First-principles data

## H/Si(110) surface, H-covered everywhere but the reaction site, reaction P(SiH3)3(g) → P(SiH3)2* + SiH3* (dissociative adsorption) at two bonded surface atoms (bare Si and bare Si), lateral cell area of 1.25 nm²
transition-state theory on r2SCAN+rVV10 results
remark: this method missed its lab check on barriers
log10 of the rate coefficient in s⁻¹ for crossing the barrier out of the adsorbed state at 400 °C: 12.1
log10 of the rate coefficient in s⁻¹ for crossing the barrier out of the adsorbed state at 600 °C: 12.2
log10 of the rate coefficient in s⁻¹ for crossing the barrier out of the adsorbed state at 800 °C: 12.3
log10 of the rate coefficient in s⁻¹ for crossing the barrier out of the adsorbed state at 1000 °C: 12.4

## ZnHCl → ZnH + Cl (gas phase)
ωB97M-V//ωB97X-D3(BJ) results
remark: not checked against measurements
BDE at 0 K: 4.65 eV